Simulation summary

| Crystal | Symmetry | Method | Result |
|---|---|---|---|
| CuPbTlBr<sub>4</sub> | P2<sub>1</sub>/m | r2SCAN+rVV10 | nearest neighbours (Cu–Br) 2.41 Å; nearest neighbours (Pb–Br) 2.99 Å; nearest neighbours (Tl–Br) 3.21 Å |
| C<sub>18</sub>H<sub>22</sub>Br<sub>4</sub>Hg<sub>2</sub>S<sub>2</sub> | P-1 | r2SCAN+rVV10 | nearest neighbours (C–H) 1.08 Å; nearest neighbours (C–C) 1.39 Å; nearest neighbours (C–S) 1.81 Å; nearest neighbours (Hg–S) 2.54 Å; nearest neighbours (Hg–Br) 2.56 Å |
| Pu<sub>2</sub>TlS<sub>6</sub> | Immm | DFT (r2SCAN) | nearest neighbours (S–S) 2.07 Å; nearest neighbours (Pu–S) 2.77 Å; nearest neighbours (Tl–S) 3.35 Å |
| Mo<sub>2</sub>Ag<sub>6</sub>O<sub>7</sub>ClF<sub>3</sub> | P3m1 | DFT (r2SCAN) | nearest neighbours (Mo–O) 1.77 Å; nearest neighbours (Mo–F) 2.09 Å; nearest neighbours (Ag–O) 2.32 Å; nearest neighbours (Ag–Cl) 2.64 Å |
| ZnMg<sub>5</sub> | P4/mmm | DFT (r2SCAN) | nearest neighbours (Mg–Zn) 2.84 Å; nearest neighbours (Mg–Mg) 3.16 Å |
| MgRuIrSn | F-43m | DFT (r2SCAN) | nearest neighbours (Mg–Ir) 2.72 Å; nearest neighbours (Mg–Ru) 2.72 Å; nearest neighbours (Ru–Sn) 2.72 Å |
| Ga<sub>2</sub>Ti<sub>5</sub>Si<sub>2</sub> | Cmce | DFT (r2SCAN) | nearest neighbours (Si–Si) 2.38 Å; nearest neighbours (Ti–Si) 2.50 Å; nearest neighbours (Ti–Ga) 2.62 Å |
| C12H17Cl3N2Pd | P-1 | r2SCAN+rVV10 | nearest neighbours (H–C) 1.08 Å; nearest neighbours (N–C) 1.28 Å; nearest neighbours (C–C) 1.38 Å; nearest neighbours (C–Cl) 1.74 Å; nearest neighbours (N–Pd) 2.01 Å; nearest neighbours (Pd–Cl) 2.31 Å |
| Pd<sub>6</sub>NiCr<sub>2</sub> | Fmmm | DFT (r2SCAN) | nearest neighbours (Cr–Pd) 2.62 Å; nearest neighbours (Ni–Pd) 2.64 Å |
| CuPt<sub>2</sub>Mg<sub>3</sub> | Cmmm | DFT (r2SCAN) | nearest neighbours (Mg–Pt) 2.69 Å; nearest neighbours (Mg–Cu) 2.72 Å |
| Ag<sub>2</sub>EuBaTe<sub>2</sub>F<sub>2</sub> | P4mm | DFT (r2SCAN) | nearest neighbours (Eu–F) 2.55 Å; nearest neighbours (Ba–F) 2.66 Å; nearest neighbours (Ag–Te) 2.89 Å |
| PuSrK<sub>2</sub>O<sub>4</sub> | P2/m | DFT (r2SCAN) | nearest neighbours (Pu–O) 2.17 Å; nearest neighbours (Sr–O) 2.50 Å; nearest neighbours (K–O) 2.73 Å |